- H-covered Si(001)-2×1, band of the bend of GeH bonded to B, Ge and two Si (2 modes per cell) at the reacting site after the step BH3(g) + H* → BH2* + H2(g) (at a surface Ge atom next to Ge), 2.4 nm² cell: r2SCAN+rVV10 (remark: not checked against measurements; this method's intensities are noisy on Si and Ge, and weak ones by twofold or more; the product may have lower forms) surface-normal component of the infrared intensity per cell 0.8 km/mol
- NH₂-terminated α-cristobalite SiO₂(101) (4.9 NH₂/nm²), band of the antisymmetric N-H stretch of hydrogen-bonded NH2 bonded to Si (one mode per cell) at the reacting site after the step N-H* + Hf(NEtMe)4 → N-Hf(NEtMe)3* + HNEtMe, 1.6 nm² cell: PBEsol (remark: not checked against measurements; one of several forms of this termination; the product may have lower forms) surface-normal component of the infrared intensity per cell 51 km/mol